{"compound": "F loss from SiHF3* to give SiHF2* and F* on the Si-terminated (210) facet of HfSi (axis convention b < c < a)", "method": "rev-vdW-DF2", "Si-F separation at the saddle point for the dissociating bond [Å]": 2.12, "absolute value of the transition-state imaginary frequency, frozen slab [1/cm]": 117, "net charge on the adsorbate at the saddle point (Bader partitioning) [e]": -1.18, "zero-point energy correction to the forward activation energy [eV]": -0.02}
{"compound": "SiF3* dissociation to SiF2* + F* at the (100) surface of iridium", "method": "rev-vdW-DF2", "Si-F separation at the saddle point for the dissociating bond [Å]": 2.49, "absolute value of the transition-state imaginary frequency, frozen slab [1/cm]": 166, "net charge on the adsorbate at the saddle point (Bader partitioning) [e]": -0.02, "zero-point energy correction to the forward activation energy [eV]": -0.04}
{"compound": "decomposition of chemisorbed or physisorbed SiClF3 to surface-bound SiClF2 and F on Si/Ti-terminated Ti5Si3(0001)", "method": "rev-vdW-DF2", "remark": "the program warned about an electronic state; the barrier may be too low, as DFT didn't follow the whole path", "Si-F separation at the saddle point for the dissociating bond [Å]": 2.28, "absolute value of the transition-state imaginary frequency, frozen slab [1/cm]": 78, "net charge on the adsorbate at the saddle point (Bader partitioning) [e]": -1.33, "zero-point energy correction to the forward activation energy [eV]": -0.02}